Formula  Space group  System  Functional  Remark  Carbon-13 contact hyperfine coupling [MHz]  ¹³C anisotropic hyperfine parameter b (A∥ = a + 2b) [MHz]  Atomic spin population (Voronoi partitioning) [electrons]  Atomic s spin population ρ$_s$ (PAW sphere) [electrons]  p contribution to the site's PAW-sphere spin magnetisation [electrons]
4H-carborundum  -  $\mathrm{O_{i}}$-$\mathrm{N_{C}}$ complex, 4H polytype, charge 0, spin 1/2, on the quasi-cubic site of C, about Cs symmetry, nucleus: C with 4 Si at 1.85 to 1.88 Å, 1.85 Å from the atom with the most spin, mean of 2 alike  DFT-HSE06  this charge is never the stable one  30.0  2.60  0.040  0.004  0.009
C  Fd-3m  Cl on C's site, charge +2, spin 1/2, about C3v symmetry, nucleus: C with 4 C at 1.48 to 1.55 Å, 1.48 Å from the atom with the most spin, mean of 3 alike  DFT-HSE06  -  -20.9  0.90  -0.005  -0.003  -0.014